At the transition-state theory with Eckart tunneling on ωB97M-V//ωB97X-D3(BJ) level, the gas-phase abstraction MoH2(EtCp)2 + NH2 → MoH(EtCp)2 + NH3 (remark: not checked against measurements; overstated, as the saddle lies below the reactants) shows a log10 of the reaction probability per collision (100 °C, high-pressure limit) of -2.9, a log10 of the reaction probability per collision (200 °C, high-pressure limit) of -3.2, a log10 of the reaction probability per collision (300 °C, high-pressure limit) of -3.3 and a log10 of the reaction probability per collision (400 °C, high-pressure limit) of -3.4.
According to r2SCAN, an isolated [100] wire in vacuum, 0.61 nm in diameter, of Ru2Si (Pnma, no. 62) (12 atoms per repeat, as Ru8Si4, 300 K, current along the wire) (remark: not checked against measurements; magnetic here, unlike the bulk, perhaps spuriously; functionals differ widely on its moments) has a ballistic conductance (Fermi level shifted by -0.2 eV) of 2.66 G₀, a ballistic conductance (Fermi level shifted by -0.1 eV) of 2.22 G₀, a ballistic conductance (Fermi level shifted by +0.1 eV) of 1.23 G₀ and a ballistic conductance (Fermi level shifted by +0.2 eV) of 0.378 G₀.
At the detailed balance with unit sticking on optB88-vdW//rev-vdW-DF2 level, Ir(hfac)(CO)2 adsorbed on Ir(100) (hfac: hexafluoroacetylacetonate) (remark: the same calculation in rev-vdW-DF2 missed its lab check on binding energies) shows a log10 of the desorption rate constant in s⁻¹ (200 °C) of -18.3, a log10 of the desorption rate constant in s⁻¹ (300 °C) of -11.9 and a log10 of the desorption rate constant in s⁻¹ (400 °C) of -7.4.
At the HSE06-D3(BJ)//r2SCAN+rVV10 level, a neutral S atom on Ge's site in clean strained Ge(001)-(2×1), ε_∥ = −3.0% (1.20 nm² cell) (remark: r2SCAN+rVV10 missed its lab check; includes a rearrangement of the surface; its electronic state is in doubt; the dopant has lost some of that site's bonds) shows a segregation energy from the ninth atomic layer to the third atomic layer (between the dimer rows) (negative if favourable) of -0.83 eV and a segregation energy from the ninth atomic layer to the fourth atomic layer (under a dimer row) (negative if favourable) of -1.20 eV.
According to r2SCAN, an O atom (bonded to 1 In, 1 Ga and 1 Zn; 3.48 Å from the defect) at interstitial H (charge +1; as a hydroxyl; nearest metals In at 2.7 Å, In at 2.8 Å, Zn at 2.9 Å, Zn at 2.9 Å and Ga at 3.1 Å) in amorphous phase of In-Ga-Zn-O with 1:1:2 cation stoichiometry (remark: not checked against measurements; a learned potential made the glass; without the cell's charged background, about 0.2 eV higher per unit of positive charge; with the core hole its sign may differ) has an initial-state O 1s binding-energy shift (relative to its element's mean in the defect-free film) of -0.07 eV and an initial-state O 1s binding-energy shift (relative to the same atom without the defect) of -0.27 eV.
At the PBEsol ΔSCF on r2SCAN+rVV10 geometries level, an O atom (bonded to O, and to N of the surface) of intact adsorbed O3 on pristine GaN(10-10) (coverage 1.01 per nm²) (remark: not checked against measurements; at best metastable, as a reacted form is lower; less sure, as electrons probably drifted into a level that the hole pulls down) shows a core-level O 1s binding-energy shift (relative to O bonded to O in gaseous O3) of -3.75 eV.
According to LAK on r2SCAN geometries, an O atom (neighbours Ga at 1.85 Å (which has 3 O), Zn at 1.95 Å (4 O), In at 2.08 Å (5 O); 3.04 Å from the defect) at an O vacancy with one H 2.2 Å away (charge 0; as H on metal; the missing O was bonded to 2 In and 1 Ga; the metals nearest to the vacant site are Ga at 1.7 Å, In at 2.0 Å, In at 2.4 Å, Ga at 3.4 Å and Zn at 3.5 Å) in amorphous In-Ga-Zn oxide (In:Ga:Zn = 3:1:2) (remark: a learned potential made the glass; this form is never the stable one in HSE06) has a net s spin on the atom (in its PAW sphere) of 0.006 electrons and a net p spin on the atom (in its PAW sphere) of 0.046 electrons.
According to r2SCAN on r2SCAN+rVV10 geometries, a C atom (in C5H16NSi, which has no bond to the surface; bonded to 3 H and N; C-N 1.48 Å) of reacted SiMe3(NMe2) (turned into C5H16NSi (with H from the slab, with no bond to the surface)) on OH-terminated amorphous Ta2O5 (4.7 OH nm⁻²) (coverage 0.79 per nm²) (remark: one small patch, and a learned potential made the glass; the surface is metastable, as it has a lower form; other products may be lower) has a Bader charge of C (ground state) of 0.36 e, a Bader charge of C (with the core hole, counting its charge) of -0.81 e and an adsorbate's gain of Bader electrons with the core hole (which overstates the charge transfer) of 0.07.